We ran optB88-vdW//rev-vdW-DF2 on SiBr2CH3 on the Sc/Si-terminated ScSi(010) surface (c < a < b setting) (remark: the same calculation in rev-vdW-DF2 missed its lab check; some starts fell apart, so it may be short-lived) and found that its E_form using CH4, SiH4, HBr and H2 gases as references is -3.39 eV.
We ran r2SCAN on a Si vacancy near the interface of SiO2 on relaxed Si0.5Ge0.5(001) (4.9 Å into the Si0.5Ge0.5 from interface 2, at a site bonded to 2 Ge + 2 Si, Fermi level at the VBM of Si0.5Ge0.5, against Si) (remark: one site in one model; not checked against measurements) and found that its formation energy (q = 0) is 2.72 eV.
We ran HSE06 on H interstitial in an amorphous Sn-Zn mixed oxide (Sn:Zn = 1:1 by moles of metal) (averaged over 3 sites with the hydroxyl O coordinated by 1 Sn and 1 Zn, E_F at the CBM, referenced to ½H2) (remark: a learned potential made the glass; not checked against measurements) and found that its defect formation energy, q = +1 is -1.01 eV.
When BOC(CF3)(CHC(CF3)(O))* on Rh(100) is calculated with RPBE//rev-vdW-DF2 (remark: the same calculation in rev-vdW-DF2 missed its lab check), the formation energy relative to BH3(g), H2O(g), CH4(g), HF(g) and H2(g) is 9.17 eV.
When Si on Hf's site near the interface of HfO2/SiO2 on Si(001) (0.2 Å into the amorphous SiO2 from interface 3, the second interface of SiO2 with HfO2, at a site bonded to 6 O, Fermi level at the VBM of Si, against Si and hcp Hf) is calculated with r2SCAN (remark: one site in one model; not checked against measurements), the formation energy (q = 0) is 3.54 eV.
We ran HSE06 on interstitial O near the interface of SiO2 with GaN of either polarity (3.0 Å into the GaN from interface 1, the Ga face, (0001), of GaN against SiO2, bonded to 4 Ga at charge +2, bonded to 3 Ga + 1 N at charge 0, Fermi level at the VBM of GaN, against O2 molecules) (remark: one site in one model; includes a wider rearrangement of the stack; the defect moves or rebonds away from this site; not checked against measurements) and found that its formation energy (q = +2) is -2.21 eV and its formation energy (q = +1) is -0.83 eV.
We ran HSE06 (relaxed in HSE06) on Cl on O's site in amorphous In-Ga-Zn oxide (In:Ga:Zn = 1:1:2) (at an O site originally bonded to Ga at 1.88 Å, Zn at 2.02 Å, Zn at 2.07 Å, Zn at 2.08 Å, Fermi level at the conduction band minimum, against ½Cl2 and ½O2) (remark: a learned potential made the glass; not checked against measurements; one site in one model; may include the glass's own relaxation) and found that its defect formation energy, q = +1 is 1.49 eV.
We ran r2SCAN+rVV10//rev-vdW-DF2 on Hf(MeCp) adsorbed on Si-terminated HfSi(210) (axes b < c < a) (remark: the same calculation in rev-vdW-DF2 missed its lab check) and found that its formation energy E_f with respect to solid hafnium and gaseous CH4 and H2 is 5.55 eV.
When CHOH on the COD-covered Ru(0001) surface (1.3 COD nm⁻²) (1.59 nm² cell, cod: 1,5-cyclooctadiene) is calculated with r2SCAN+rVV10//rev-vdW-DF2 (remark: the same calculation in rev-vdW-DF2 missed its lab check on clean surfaces; an adsorbed state may be short-lived), the reaction energy to form it from the gases CH4, H2O and H2 is 1.42 eV.
When Mo(CH3C(O)CHC(CH2)O)(acac) adsorbed on Mo(111) (acac: acetylacetonate) is calculated with r2SCAN+rVV10//rev-vdW-DF2 (remark: the same calculation in rev-vdW-DF2 missed its lab check), the energy of formation from Mo(s), CH4(g), H2O(g) and H2(g) is 6.05 eV.
When CoH/CoSi2(110) with mixed Co/Si termination is calculated with rev-vdW-DF2 (remark: this method missed its lab check), the reaction energy for formation from Co(s) and H2(g) is -1.31 eV.
We ran HISS on Ga_As near the Al2O3/As-terminated GaAs(001) interface (9.4 Å into the GaAs from interface 2, the lower As-terminated (001) face of GaAs against Al2O3, at a site bonded to 4 Ga, Fermi level at the VBM of GaAs, against α-Ga and grey As) (remark: one site in one model; not converged with the cell's size; a hybrid's energy for a metal is a doubtful reference; not checked against measurements) and found that its formation energy (q = +2) is 2.82 eV, its formation energy (q = +1) is 2.65 eV, its formation energy (q = 0) is 2.75 eV and its formation energy (q = -1) is 3.32 eV.